zinc-blende InSb (F-43m), interstitial O by r2SCAN+rVV10 → nearest-neighbour O–Sb distance, charge state 0 1.95 Å